Computed values

We ran r2SCAN+rVV10 on Pa2Br8Cl (C2/m) and found that its Cl 3p-band center vs. VBM (occupied states) is -4.18 eV.
When Cm6OsBr10 (P-1) is calculated with r2SCAN+rVV10, the nearest-neighbour distance d(Cm–Os) is 2.69 Å and the nearest-neighbour distance d(Cm–Br) is 2.86 Å.
When Hf2NbAg (P4/mmm) is calculated with r²SCAN, the free-carrier plasma frequency is 4.98 eV, the Fermi-surface rms average of vF is 4.57 ×10⁵ m/s, the resistivity–mean free path product (ρλ) is 9.42 ×10⁻¹⁶ Ω m², the lowest plasma frequency ωp is 4.23 eV, the plasma frequency along the direction where it is highest is 5.31 eV and the ρ0λ along the best axis is 8.24 ×10⁻¹⁶ Ω m².
When DyRh5Si3 (P63/m) is calculated with r²SCAN, the 5d orbital population per Dy atom (occupied states) is 2.1, the occupied Dy 5d band centre relative to EF is -3.01 eV, the 4d orbital population per Rh atom (occupied states) is 8.4, the occupied Rh 4d band centre relative to EF is -3.00 eV, the 3p orbital population per Si atom (occupied states) is 2.7 and the occupied Si 3p band centre relative to EF is -4.27 eV.